Calculated properties

Within r2SCAN+D3(BJ), Br(I) (next to 1 Ca and 2 Sr) in SrCaI₄ in P2/m (1/16 substitution) is found to have a ΔE_sub of -0.55 eV.
Zn substituting for Bi (site 2 of 2) in Sr2Bi2O5 in P21/m (1 in 8) was studied in GGA-PBEsol, where its ΔE_sub equals 1.55 eV.
Within PET-OMat-S (machine-learned potential), Si(Bi) in Na₂InBiI₆ in R3 (1/4 substitution) is found to have a ΔE_sub of 1.51 eV.
P(Te) (next to 5 Pb and 1 Sn) in Pb₃Sn₂HgTe₆ in Pm (1/12 substitution) was studied in r2SCAN meta-GGA (remark: doubtful: the cells may differ in a second way, such as a distortion that only some of them made, so their differences needn't come from the stated change), where its ΔE_sub equals 1.25 eV.
As(Ge) in Ti₂Co₃Ge in P6₃/mmc (1/6 substitution) was studied in r2SCAN meta-GGA, where its ΔE_sub equals -0.39 eV.
Within PET-OMat-S (machine-learned potential), In substituting for V in VRh3 in Pm-3m (1 in 8) is found to have a ΔE_sub of 0.80 eV.
Within r2SCAN meta-GGA, Pd(Cu) in stannite Cu₂HgSiTe₄ (1/8 substitution) is found to have a ΔE_sub of 0.30 eV.
Within r2SCAN meta-GGA, Zn(In) in Hf₆In₂S in Fm3̄m (1/8 substitution) is found to have a ΔE_sub of 1.03 eV.
Within GGA-PBEsol, Li(Ag) in La₆AuAg in C2/m (1/4 substitution) is found to have a ΔE_sub of 0.50 eV.
Within r2SCAN meta-GGA, Bi(Pd) (11-fold site) in Pd₂Ge in P31m (1/18 substitution) is found to have a ΔE_sub of 2.17 eV.
Within GGA-PBEsol, Li(Ga) in 2H-GaAs (1/18 substitution) (remark: doubtful) is found to have a ΔE_sub of 1.02 eV.
Within r2SCAN meta-GGA, Li(Ga) in Mg₂Cu₃Ga in P6₃/mmc (1/6 substitution) is found to have a ΔE_sub of 0.98 eV.